First-principles data

Compound  Symmetry  Case  Theory  Result
Hf2Ti2NbN5  Cm  -1% uniaxial strain along [001]  MACE-MPA-0 (machine-learned potential)  strain energy Es 1.208 meV atom⁻¹; stress along the uniaxial loading direction (positive for tension) -3.613 GPa
TiVMoN3  P3m1  at 6 GPa  DFT-PBE  density of states within about 0.2 eV of the Fermi energy 0.518 states/eV per atom
PtPdSe2S2  -  sheet, +0.5% uniaxial strain along a shortest lattice vector  DFT-r2SCAN  calculated Eg 1.44 eV
K2AgGaH6  Fm-3m  at 3 GPa  PBE+D3(BJ)  density of states within about 0.2 eV of the Fermi energy 0.096 states/eV per atom